DFT results

We ran GAM on ScTi$_{3}$ (001) in Pmmn (10.4 Å film) (remark: doubtful: it includes the strain energy of another functional's geometry) and found that its surface energy γ is 2.07 J m⁻².